Calculated properties

With HSE06, we obtain for the (110) surface of post-perovskite MgGeO3 in Cmcm (10.8 Å film) an ionization potential of 7.24 eV. Calculations on a (100) slab of sodium lithium silver iodide (NaLi2AgI4) in I-42m, No. 121 (thickness t = 13.2 Å) with PBEsol yield an ionization potential of 5.96 eV. With HSE06, we obtain for the In3GaAsSb3(11-20) surface in R3m, No. 160 (thickness t = 4.5 Å) an ionization potential of 5.26 eV. With r2SCAN, we obtain for the (001) surface of scheelite-type CaMoO4 in I41/a (8.5 Å film) an ionization potential of 7.75 eV. Calculations on the iron(II) niobate(010) surface in C2/m, No. 12 (thickness t = 7.5 Å) with HSEsol yield an ionization potential of 5.48 eV. Calculations on the (010) surface of Rb2AgTaS4 in Fddd (16.9 Å film) with PBEsol yield an ionization potential of 4.87 eV. With rVV10, we obtain for a two-dimensional structure of magnesium gallium sulfide (Mg2Ga2S5) in P-3m1, No. 164 (1-layer) an ionization potential of 5.69 eV. Calculations on a two-dimensional structure of Ni2SeS3 with r2SCAN yield an ionization potential of 5.70 eV.